Relaxed structures from a DFT study of these cases:
- H2 adsorbed on hydroxylated monoclinic ZrO2(-111), with 4.5 bridging OH per nm², carrying the product of O-H* + Mo(NMe2)4 → O-Mo(NMe2)3* + HNMe2
- the reaction Mo(NMe2)3* + H2 → MoH(NMe2)2* + HNMe2 (with further changes of bonds) on hydroxylated monoclinic ZrO2(-111), with 4.5 bridging OH per nm², carrying the product of O-H* + Mo(NMe2)4 → O-Mo(NMe2)3* + HNMe2

They can include metastable forms and reference structures, such as a clean host or a free molecule. Learned potentials proposed many of the starting structures, and made any amorphous part.

A slab (C6H29MoN3O78Zr36), relaxed in r2SCAN+rVV10 with the first 45 atoms held:
153
Lattice="11.9703 0 0 -4.9808 11.1149 0 0 0 30" pbc="T T F"
H 0.136 2.003 6.001
H 6.455 5.707 6.001
H 0.808 9.414 6
H 7.439 2.71 6.131
H 1.79 6.416 6.131
H -3.862 10.115 6.135
O -0.314 2.757 6.399
O 6.005 6.461 6.4
O 0.357 10.167 6.4
O 7.946 3.331 6.665
O 2.297 7.037 6.664
O -3.355 10.739 6.665
O 10.665 0.424 7.316
O 5.014 4.129 7.315
O -0.636 7.834 7.316
O 4.15 0.677 7.63
O 8.146 0.699 7.563
Zr 9.684 2.355 7.648
O -1.501 4.382 7.631
O 2.496 4.404 7.561
Zr 4.033 6.059 7.648
O -3.154 8.109 7.562
O 4.819 8.087 7.63
Zr -1.617 9.764 7.648
Zr 3.741 2.632 8.046
Zr -1.91 6.337 8.046
Zr 4.411 10.042 8.046
Zr 6.226 0.108 8.101
Zr 0.575 3.813 8.1
Zr 6.894 7.518 8.101
O 1.75 2.014 8.175
O 8.07 5.719 8.178
O 2.42 9.424 8.178
Zr 0.501 0.4 8.405
Zr 6.821 4.106 8.405
Zr 1.17 7.811 8.405
O 5.89 2.14 8.743
O 0.24 5.845 8.743
O 6.559 9.55 8.743
O -0.659 2.231 9.026
O 5.661 5.936 9.027
O 0.01 9.641 9.027
O 8.57 3.07 9.241
O 2.919 6.775 9.241
O -2.731 10.48 9.24
O 3.788 3.021 9.976
O -1.861 6.702 10.007
O 4.479 10.414 9.984
O 6.669 0.176 10.293
O 1.024 3.914 10.312
O 7.373 7.591 10.341
O 6.575 4.034 10.542
O 0.906 7.719 10.539
O 0.249 0.307 10.552
Zr 5.55 2.028 10.837
Zr -0.098 5.74 10.856
Zr 6.244 9.434 10.855
O 4.24 0.471 11.047
O 4.935 7.876 11.027
Zr -0.26 2.331 11.145
O -1.409 4.169 11.055
Zr 6.047 6.035 11.178
Zr 2.975 7.276 11.245
Zr 0.382 9.735 11.162
Zr 8.616 3.53 11.283
Zr -2.686 10.977 11.286
O 9.749 1.723 11.431
O 4.089 5.459 11.409
O -1.582 9.128 11.409
Zr 8.418 0.159 11.547
Zr 2.771 3.873 11.57
Zr -2.863 7.549 11.629
O 1.788 1.897 11.888
O 8.123 5.543 11.942
O 2.45 9.284 11.866
O 7.278 1.973 12.045
O 1.664 5.724 12.119
O -4.002 9.383 12.154
O 4.568 3.004 12.396
O 5.228 10.312 12.438
O -1.075 6.606 12.485
O -0.232 2.812 13.145
O 6.127 6.464 13.217
O 0.406 10.14 13.168
O 3.392 7.402 13.395
O -2.354 11.07 13.415
O 8.826 3.563 13.504
O 8.102 0.039 13.623
O 2.464 3.799 13.68
O -3.197 7.402 13.775
Zr 2.163 9.232 14.023
Zr 1.453 1.874 14.134
Zr 7.852 5.431 14.074
Zr 2.271 5.845 14.292
O 0.973 7.611 14.304
Zr -3.55 9.506 14.344
O 0.237 0.193 14.367
O 5.627 1.419 14.381
Zr 7.599 1.959 14.371
Zr 4.55 3.252 14.355
Zr -1.036 7.016 14.435
Zr 5.239 10.683 14.379
O 6.582 3.836 14.632
Zr -0.718 10.977 14.747
Zr -1.35 3.328 14.771
O 4.224 5.251 14.799
Zr 5.026 7.306 14.792
O -1.474 8.939 14.784
O 6.481 8.895 14.794
O 9.699 1.512 14.988
O 0.35 5.335 14.994
O -2.179 5.316 15.134
O 3.99 9.222 15.128
O 3.29 1.813 15.176
O 0.433 2.786 15.651
O 1.078 10.146 15.711
O 6.716 6.299 15.804
O 3.136 6.906 16.051
O -2.639 10.542 16.058
H 1.593 10.902 16.097
H 6.381 5.499 16.228
O 7.382 1.343 16.334
H 2.731 7.711 16.394
H 1.902 0.187 16.457
H 8.235 1.224 16.761
Mo -0.296 4.875 16.754
H 2.209 3.113 16.941
H -2.908 6.801 16.864
N 10.207 3.494 17.222
H -2.138 8.369 17.203
H 0.226 8.545 17.245
H 8.602 4.86 17.284
N -0.824 6.706 17.282
H -0.434 1.885 17.498
C -2.152 7.305 17.462
C 8.991 4.016 17.848
H 1.173 7.151 17.798
C 0.189 7.618 17.827
H 9.849 1.534 17.919
C 10.637 2.299 17.949
H 8.22 3.236 17.869
C 2.188 3.563 17.928
H 3.118 4.12 18.101
N 1.056 4.465 18.055
H -2.448 7.22 18.516
H 2.135 2.763 18.679
H 9.168 4.34 18.885
H -0.046 7.879 18.867
H 10.83 2.523 19.008
C 0.999 5.019 19.403
H 0.107 5.629 19.541
H 1.883 5.632 19.614
H 0.978 4.205 20.138

A slab (C6H31MoN3O78Zr36), relaxed in r2SCAN+rVV10 with the first 45 atoms held:
155
Lattice="11.9703 0 0 -4.9808 11.1149 0 0 0 30" pbc="T T F"
H 0.136 2.003 6.001
H 6.455 5.707 6.001
H 0.808 9.414 6
H 7.439 2.71 6.131
H 1.79 6.416 6.131
H -3.862 10.115 6.135
O -0.314 2.757 6.399
O 6.005 6.461 6.4
O 0.357 10.167 6.4
O 7.946 3.331 6.665
O 2.297 7.037 6.664
O -3.355 10.739 6.665
O 10.665 0.424 7.316
O 5.014 4.129 7.315
O -0.636 7.834 7.316
O 4.15 0.677 7.63
O 8.146 0.699 7.563
Zr 9.684 2.355 7.648
O -1.501 4.382 7.631
O 2.496 4.404 7.561
Zr 4.033 6.059 7.648
O -3.154 8.109 7.562
O 4.819 8.087 7.63
Zr -1.617 9.764 7.648
Zr 3.741 2.632 8.046
Zr -1.91 6.337 8.046
Zr 4.411 10.042 8.046
Zr 6.226 0.108 8.101
Zr 0.575 3.813 8.1
Zr 6.894 7.518 8.101
O 1.75 2.014 8.175
O 8.07 5.719 8.178
O 2.42 9.424 8.178
Zr 0.501 0.4 8.405
Zr 6.821 4.106 8.405
Zr 1.17 7.811 8.405
O 5.89 2.14 8.743
O 0.24 5.845 8.743
O 6.559 9.55 8.743
O -0.659 2.231 9.026
O 5.661 5.936 9.027
O 0.01 9.641 9.027
O 8.57 3.07 9.241
O 2.919 6.775 9.241
O -2.731 10.48 9.24
O 3.785 3.01 9.978
O -1.863 6.692 10.003
O 4.476 10.423 9.985
O 6.673 0.176 10.3
O 1.023 3.907 10.313
O 7.362 7.595 10.333
O 0.245 0.312 10.546
O 6.569 4.029 10.537
O 0.909 7.718 10.545
Zr 5.553 2.029 10.835
Zr -0.092 5.734 10.851
Zr 6.234 9.439 10.855
O 4.921 7.883 11.031
O 4.25 0.463 11.06
O -1.405 4.164 11.07
Zr -0.27 2.336 11.161
Zr 6.041 6.04 11.167
Zr 0.388 9.734 11.164
Zr 8.613 3.534 11.283
Zr 2.965 7.265 11.266
Zr -2.682 10.957 11.26
O 9.753 1.727 11.437
O 4.081 5.458 11.391
O -1.577 9.122 11.393
Zr 8.42 0.16 11.558
Zr 2.774 3.889 11.573
Zr -2.875 7.554 11.613
O 1.796 1.876 11.87
O 8.106 5.543 11.925
O 2.456 9.285 11.878
O 7.29 1.982 12.051
O 1.642 5.705 12.133
O -4.002 9.4 12.132
O 4.575 3.005 12.389
O 5.235 10.33 12.444
O -1.084 6.599 12.472
O -0.198 2.811 13.192
O 6.095 6.49 13.191
O 0.405 10.09 13.185
O 3.333 7.375 13.412
O -2.332 11.055 13.403
O 8.877 3.582 13.507
O 8.115 0.044 13.641
O 2.464 3.76 13.666
O -3.226 7.435 13.716
Zr 1.545 1.786 14.025
Zr 2.167 9.192 14.029
Zr 7.811 5.454 14.059
O 0.253 0.203 14.348
Zr 4.57 3.242 14.344
Zr -3.554 9.488 14.343
O 5.655 1.397 14.385
Zr 7.641 1.969 14.377
Zr 2.176 5.786 14.389
Zr -1.057 6.965 14.412
O 0.96 7.554 14.38
Zr 5.245 10.722 14.382
O 6.593 3.829 14.607
Zr -1.315 3.508 14.767
O 4.21 5.233 14.783
Zr 4.992 7.307 14.773
O -1.486 8.892 14.809
O 6.471 8.919 14.786
Zr -0.693 10.943 14.763
O 9.763 1.607 14.97
O 0.211 5.188 15.022
O -2.328 5.4 15.072
O 3.99 9.238 15.113
O 3.318 1.779 15.157
O 0.621 2.703 15.687
O 1.088 10.107 15.732
O 6.679 6.324 15.78
O -2.635 10.543 16.042
O 3.185 6.931 16.064
H 1.606 10.866 16.103
H 2.459 4.415 16.246
O 7.397 1.342 16.331
H 6.374 5.541 16.254
H 1.912 0.205 16.412
H 2.795 7.742 16.41
H 8.228 1.227 16.798
H 2.503 3.66 16.807
H 0.271 7.764 16.836
H -1.08 6.562 16.863
Mo 0.829 4.122 16.965
N -1.294 3.507 17.113
H -0.628 1.498 17.218
H 9.567 5.297 17.382
C -0.234 6.977 17.414
H 9.644 1.743 17.651
C 10.65 2.169 17.721
H 8.676 3.816 17.701
C 9.657 4.302 17.804
N 0.675 5.915 17.802
H 3.144 2.386 18.093
H -0.659 7.462 18.302
H 2.061 7.348 18.476
N 1.393 3.392 18.706
H 10.897 2.208 18.786
C 1.582 6.425 18.822
H 9.862 4.381 18.881
C 2.588 2.617 19
H 2.362 5.704 19.047
H 2.316 1.667 19.477
H 3.245 3.152 19.702
H 1.028 6.669 19.738
H -0.233 4.204 19.765
C 0.658 3.607 19.941
H 0.363 2.655 20.401
H 1.289 4.13 20.673

A slab (C6H31MoN3O78Zr36), relaxed in r2SCAN+rVV10 with the first 45 atoms held:
155
Lattice="11.9703 0 0 -4.9808 11.1149 0 0 0 30" pbc="T T F"
H 0.136 2.003 6.001
H 6.455 5.707 6.001
H 0.808 9.414 6
H 7.439 2.71 6.131
H 1.79 6.416 6.131
H -3.862 10.115 6.135
O -0.314 2.757 6.399
O 6.005 6.461 6.4
O 0.357 10.167 6.4
O 7.946 3.331 6.665
O 2.297 7.037 6.664
O -3.355 10.739 6.665
O 10.665 0.424 7.316
O 5.014 4.129 7.315
O -0.636 7.834 7.316
O 4.15 0.677 7.63
O 8.146 0.699 7.563
Zr 9.684 2.355 7.648
O -1.501 4.382 7.631
O 2.496 4.404 7.561
Zr 4.033 6.059 7.648
O -3.154 8.109 7.562
O 4.819 8.087 7.63
Zr -1.617 9.764 7.648
Zr 3.741 2.632 8.046
Zr -1.91 6.337 8.046
Zr 4.411 10.042 8.046
Zr 6.226 0.108 8.101
Zr 0.575 3.813 8.1
Zr 6.894 7.518 8.101
O 1.75 2.014 8.175
O 8.07 5.719 8.178
O 2.42 9.424 8.178
Zr 0.501 0.4 8.405
Zr 6.821 4.106 8.405
Zr 1.17 7.811 8.405
O 5.89 2.14 8.743
O 0.24 5.845 8.743
O 6.559 9.55 8.743
O -0.659 2.231 9.026
O 5.661 5.936 9.027
O 0.01 9.641 9.027
O 8.57 3.07 9.241
O 2.919 6.775 9.241
O -2.731 10.48 9.24
O 3.782 3.007 9.979
O -1.86 6.69 10.002
O 4.473 10.419 9.985
O 6.67 0.169 10.299
O 1.025 3.909 10.313
O 7.359 7.595 10.331
O 0.245 0.314 10.545
O 6.568 4.028 10.537
O 0.911 7.717 10.543
Zr 5.55 2.027 10.837
Zr -0.089 5.734 10.851
Zr 6.231 9.44 10.853
O 4.919 7.882 11.037
O 4.252 0.462 11.071
O -1.402 4.166 11.078
Zr -0.265 2.332 11.157
Zr 6.042 6.036 11.163
Zr 0.385 9.73 11.164
Zr 8.614 3.528 11.279
Zr 2.965 7.261 11.268
Zr -2.686 10.968 11.27
O 9.753 1.722 11.433
O 4.08 5.457 11.393
O -1.582 9.126 11.389
Zr 8.417 0.157 11.558
Zr 2.772 3.884 11.577
Zr -2.877 7.56 11.604
O 1.789 1.882 11.883
O 8.117 5.539 11.917
O 2.453 9.278 11.889
O 7.285 1.976 12.044
O 1.644 5.709 12.145
O -4.006 9.404 12.126
O 4.572 3.004 12.393
O 5.232 10.33 12.443
O -1.064 6.628 12.466
O -0.214 2.805 13.186
O 6.11 6.489 13.18
O 0.398 10.057 13.195
O 3.329 7.376 13.434
O -2.334 11.046 13.41
O 8.858 3.556 13.502
O 8.106 0.045 13.639
O 2.462 3.767 13.668
O -3.225 7.441 13.701
Zr 7.81 5.444 14.045
Zr 2.162 9.189 14.045
Zr 1.513 1.815 14.079
Zr -3.547 9.487 14.334
O 0.25 0.198 14.35
O 5.643 1.391 14.376
Zr 7.622 1.962 14.381
Zr 4.558 3.239 14.35
Zr 2.237 5.783 14.411
Zr -1.06 6.968 14.401
Zr 5.243 10.731 14.38
O 0.983 7.528 14.482
O 6.586 3.825 14.613
Zr -1.332 3.472 14.751
O 4.232 5.241 14.753
Zr 5.033 7.335 14.768
O -1.484 8.881 14.824
O 6.478 8.926 14.788
Zr -0.701 10.939 14.764
O 9.742 1.592 15.003
O 0.167 5.16 15.005
O -2.32 5.404 15.016
O 3.995 9.257 15.108
O 3.313 1.775 15.164
O 0.562 2.705 15.702
O 1.088 10.125 15.736
O 6.705 6.328 15.769
H 2.201 4.336 16.007
O -2.637 10.522 16.044
O 3.366 6.968 16.128
H 1.603 10.885 16.106
H 6.381 5.553 16.242
O 7.387 1.359 16.346
H 1.896 0.183 16.395
H 3.019 7.793 16.487
H 1.673 5.741 16.634
H 8.229 1.25 16.796
Mo 0.727 4.4 16.871
H 0.848 7.606 16.943
N -1.364 3.654 17.074
H 8.512 3.937 17.184
H -0.586 1.699 17.311
H 9.455 5.424 17.325
H 1.604 1.625 17.601
C 9.435 4.373 17.595
H 9.697 1.892 17.801
H 3.295 2.11 17.794
C 10.681 2.374 17.792
C 0.497 7.348 17.939
N 0.232 5.924 18.063
H -0.416 7.926 18.136
C 2.287 2.207 18.211
N 1.851 3.594 18.24
H 9.363 4.275 18.683
H 1.246 7.677 18.674
H -0.998 2.517 18.844
H 3.734 4.327 18.823
C 2.688 4.364 19.15
H 2.292 1.811 19.233
H 2.373 5.403 19.175
C -0.455 5.677 19.318
H -1.411 6.206 19.379
H -0.621 4.614 19.478
H 0.172 6.05 20.141
H 2.636 3.932 20.156

A slab (C6H29MoN3O78Zr36), relaxed in r2SCAN+rVV10 with the first 45 atoms held:
153
Lattice="11.9703 0 0 -4.9808 11.1149 0 0 0 30" pbc="T T F"
H 0.136 2.003 6.001
H 6.455 5.707 6.001
H 0.808 9.414 6
H 7.439 2.71 6.131
H 1.79 6.416 6.131
H -3.862 10.115 6.135
O -0.314 2.757 6.399
O 6.005 6.461 6.4
O 0.357 10.167 6.4
O 7.946 3.331 6.665
O 2.297 7.037 6.664
O -3.355 10.739 6.665
O 10.665 0.424 7.316
O 5.014 4.129 7.315
O -0.636 7.834 7.316
O 4.15 0.677 7.63
O 8.146 0.699 7.563
Zr 9.684 2.355 7.648
O -1.501 4.382 7.631
O 2.496 4.404 7.561
Zr 4.033 6.059 7.648
O -3.154 8.109 7.562
O 4.819 8.087 7.63
Zr -1.617 9.764 7.648
Zr 3.741 2.632 8.046
Zr -1.91 6.337 8.046
Zr 4.411 10.042 8.046
Zr 6.226 0.108 8.101
Zr 0.575 3.813 8.1
Zr 6.894 7.518 8.101
O 1.75 2.014 8.175
O 8.07 5.719 8.178
O 2.42 9.424 8.178
Zr 0.501 0.4 8.405
Zr 6.821 4.106 8.405
Zr 1.17 7.811 8.405
O 5.89 2.14 8.743
O 0.24 5.845 8.743
O 6.559 9.55 8.743
O -0.659 2.231 9.026
O 5.661 5.936 9.027
O 0.01 9.641 9.027
O 8.57 3.07 9.241
O 2.919 6.775 9.241
O -2.731 10.48 9.24
O 3.788 3.021 9.977
O -1.861 6.702 10.007
O 4.479 10.414 9.984
O 6.669 0.176 10.293
O 1.024 3.914 10.312
O 7.373 7.591 10.341
O 6.575 4.034 10.542
O 0.906 7.719 10.539
O 0.249 0.307 10.552
Zr 5.55 2.028 10.837
Zr -0.098 5.74 10.855
Zr 6.244 9.434 10.854
O 4.24 0.471 11.047
O 4.935 7.876 11.027
Zr -0.26 2.331 11.145
O -1.409 4.169 11.055
Zr 6.047 6.035 11.178
Zr 2.975 7.275 11.245
Zr 0.381 9.735 11.161
Zr 8.616 3.53 11.282
Zr -2.687 10.977 11.286
O 9.749 1.723 11.431
O 4.089 5.459 11.408
O -1.582 9.128 11.41
Zr 8.418 0.16 11.547
Zr 2.771 3.873 11.571
Zr -2.864 7.549 11.628
O 1.788 1.897 11.889
O 8.123 5.543 11.942
O 2.45 9.284 11.866
O 7.278 1.973 12.046
O 1.664 5.724 12.119
O -4.003 9.383 12.154
O 4.568 3.004 12.397
O 5.228 10.312 12.439
O -1.076 6.605 12.484
O -0.232 2.812 13.145
O 6.128 6.464 13.218
O 0.406 10.141 13.168
O 3.393 7.403 13.395
O -2.354 11.07 13.416
O 8.826 3.564 13.505
O 8.102 0.039 13.623
O 2.464 3.8 13.681
O -3.197 7.402 13.774
Zr 2.163 9.232 14.022
Zr 1.453 1.874 14.135
Zr 7.852 5.432 14.074
Zr 2.272 5.845 14.292
O 0.973 7.611 14.3
Zr -3.549 9.506 14.343
O 0.237 0.193 14.368
O 5.627 1.419 14.382
Zr 7.598 1.959 14.371
Zr 4.55 3.252 14.355
Zr -1.035 7.015 14.433
Zr 5.239 10.683 14.379
O 6.582 3.836 14.633
Zr -0.718 10.977 14.747
Zr -1.351 3.329 14.771
O 4.224 5.251 14.8
Zr 5.026 7.306 14.792
O -1.474 8.937 14.784
O 6.481 8.894 14.793
O 9.699 1.512 14.987
O 0.353 5.338 14.999
O -2.176 5.317 15.135
O 3.99 9.223 15.129
O 3.289 1.813 15.176
O 0.432 2.787 15.652
O 1.078 10.144 15.712
O 6.717 6.299 15.804
O 3.135 6.906 16.051
O -2.638 10.541 16.058
H 1.592 10.899 16.098
H 6.381 5.499 16.228
O 7.382 1.342 16.334
H 2.729 7.711 16.394
H 1.903 0.186 16.456
H 8.235 1.222 16.76
Mo -0.296 4.873 16.757
H 2.22 3.123 16.94
H -2.904 6.801 16.868
N 10.204 3.493 17.218
H -2.129 8.368 17.204
H 8.6 4.861 17.281
N -0.823 6.699 17.294
H 0.235 8.533 17.259
H -0.44 1.882 17.494
C -2.148 7.305 17.467
C 8.987 4.015 17.844
H 1.175 7.135 17.817
C 0.192 7.606 17.842
H 9.842 1.534 17.916
C 10.632 2.297 17.945
H 8.214 3.236 17.863
C 2.177 3.547 17.937
H 3.106 4.093 18.148
N 1.048 4.454 18.062
H -2.448 7.225 18.521
H 2.102 2.727 18.665
H 9.164 4.337 18.881
H -0.045 7.87 18.881
H 10.825 2.521 19.004
C 0.978 4.993 19.415
H 0.085 5.603 19.551
H 1.861 5.604 19.642
H 0.949 4.172 20.141

A slab (C4H24MoN2O78Zr36), relaxed in r2SCAN+rVV10 with the first 45 atoms held:
145
Lattice="11.9703 0 0 -4.9808 11.1149 0 0 0 30" pbc="T T F"
H 0.136 2.003 6.001
H 6.455 5.707 6.001
H 0.808 9.414 6
H 7.439 2.71 6.131
H 1.79 6.416 6.131
H -3.862 10.115 6.135
O -0.314 2.757 6.399
O 6.005 6.461 6.4
O 0.357 10.167 6.4
O 7.946 3.331 6.665
O 2.297 7.037 6.664
O -3.355 10.739 6.665
O 10.665 0.424 7.316
O 5.014 4.129 7.315
O -0.636 7.834 7.316
O 4.15 0.677 7.63
O 8.146 0.699 7.563
Zr 9.684 2.355 7.648
O -1.501 4.382 7.631
O 2.496 4.404 7.561
Zr 4.033 6.059 7.648
O -3.154 8.109 7.562
O 4.819 8.087 7.63
Zr -1.617 9.764 7.648
Zr 3.741 2.632 8.046
Zr -1.91 6.337 8.046
Zr 4.411 10.042 8.046
Zr 6.226 0.108 8.101
Zr 0.575 3.813 8.1
Zr 6.894 7.518 8.101
O 1.75 2.014 8.175
O 8.07 5.719 8.178
O 2.42 9.424 8.178
Zr 0.501 0.4 8.405
Zr 6.821 4.106 8.405
Zr 1.17 7.811 8.405
O 5.89 2.14 8.743
O 0.24 5.845 8.743
O 6.559 9.55 8.743
O -0.659 2.231 9.026
O 5.661 5.936 9.027
O 0.01 9.641 9.027
O 8.57 3.07 9.241
O 2.919 6.775 9.241
O -2.731 10.48 9.24
O 3.787 3.019 9.978
O -1.862 6.704 10.009
O 4.48 10.421 9.986
O 6.67 0.173 10.293
O 1.025 3.911 10.309
O 7.371 7.595 10.342
O 0.25 0.304 10.548
O 6.573 4.035 10.539
O 0.908 7.723 10.543
Zr 5.549 2.027 10.837
Zr -0.104 5.742 10.867
Zr 6.242 9.433 10.858
O 4.932 7.88 11.03
O 4.244 0.468 11.053
Zr -0.25 2.321 11.113
O -1.411 4.168 11.058
Zr 6.046 6.039 11.176
Zr 2.972 7.275 11.248
Zr 0.385 9.737 11.167
Zr 8.608 3.534 11.276
Zr -2.682 10.971 11.288
O 9.757 1.729 11.444
O 4.088 5.459 11.403
O -1.578 9.129 11.413
Zr 8.419 0.164 11.555
Zr 2.773 3.873 11.575
Zr -2.859 7.547 11.639
O 1.804 1.884 11.884
O 8.114 5.55 11.941
O 2.451 9.292 11.879
O 7.276 1.97 12.037
O 1.666 5.722 12.115
O -4.001 9.383 12.159
O 4.572 3.006 12.401
O 5.231 10.32 12.448
O -1.087 6.604 12.497
O -0.166 2.827 13.098
O 6.116 6.471 13.216
O 0.403 10.137 13.181
O 3.375 7.396 13.393
O -2.358 11.075 13.425
O 8.799 3.569 13.472
O 8.114 0.06 13.642
O 2.466 3.787 13.686
O -3.207 7.398 13.789
Zr 2.153 9.227 14.036
Zr 1.478 1.86 14.135
Zr 7.829 5.442 14.078
Zr 2.243 5.849 14.304
O 0.969 7.604 14.343
O 0.229 0.219 14.365
O 5.627 1.42 14.404
Zr 7.589 1.971 14.395
Zr 4.544 3.256 14.361
Zr -3.555 9.506 14.353
Zr 5.233 10.703 14.387
Zr -1.052 6.998 14.476
Zr -1.335 3.352 14.606
O 6.572 3.846 14.636
O 0.259 5.234 14.744
O 4.208 5.252 14.803
Zr 5.008 7.316 14.79
O -1.484 8.937 14.788
O 6.467 8.916 14.788
Zr -0.721 10.963 14.77
O 9.71 1.579 15.02
O 3.987 9.236 15.121
O 3.287 1.803 15.18
O -2.219 5.279 15.156
O 0.385 2.81 15.678
O 1.083 10.147 15.723
O 6.694 6.319 15.799
O 3.137 6.926 16.034
O -2.66 10.54 16.056
H 1.592 10.889 16.126
H 6.369 5.527 16.246
O 7.4 1.409 16.369
H 2.698 7.698 16.411
H 1.868 0.167 16.472
Mo -0.221 4.77 16.598
H -0.367 6.548 16.657
H 8.247 1.312 16.812
H 2.038 2.677 17.133
H 8.769 5.485 17.246
H 3.345 3.817 17.533
N 1.407 4.618 17.621
C 2.321 3.5 17.778
H 8.38 3.837 17.797
N -1.556 4.392 17.966
C 8.998 4.727 17.987
H 2.813 6.018 18.326
H 1.119 6.544 18.419
C 1.788 5.693 18.53
H 2.334 3.168 18.825
H 8.734 5.108 18.981
H 10.148 2.652 19.114
H -0.168 3.282 19.108
C -1.217 3.567 19.121
H 1.739 5.332 19.566
H -1.438 4.106 20.049
